- AsBiS3 (space group No. 160): LDA effective mass of electrons 0.41 mₑ
- GePb4S2Se3 (space group No. 166): r2SCAN (remark: doubtful) effective mass of electrons 0.15 mₑ
- fluorite CaF2, under uniaxial strain of +0.5% in the [111] direction: HSE06 effective mass of electrons 0.55 mₑ
- Kr (space group No. 225), P = 3 GPa: revTPSS effective mass of electrons 0.40 mₑ; vs observed: Kr (solid, Fm-3m) at ambient pressure: electron mass = 0.5 m_e (from Wannier series of methyl iodide impurity, impurity absorption spectra)
- Fr2H4Ni (space group No. 139): PBEsol effective mass of electrons 0.50 mₑ
- CI2Se4 (space group Pna21): LDA effective mass of electrons 0.45 mₑ
- MoN4Na2Si (space group No. 82), (001) in-plane biaxial strain of +1.5%: HSE06 effective mass of electrons 1.13 mₑ
- rhombohedral Al4C3, under +2.25% shear between [0001] and [11-20]: SOGGA (remark: doubtful) effective mass of electrons 0.34 mₑ
- Ge2Pt3SiTi3 (space group No. 44): HLE17 (remark: doubtful) effective mass of electrons 0.53 mₑ
- CrLi2O4Sr (space group No. 121): OFR2 effective mass of electrons 2.28 mₑ
- Mg2Pb2SSe3 (space group No. 99), (110) in-plane biaxial strain of -1.5%: GLLB-SC effective mass of electrons 0.34 mₑ
- C3H12AlN (space group No. 160): HSE06+D3 effective mass of electrons 1.67 mₑ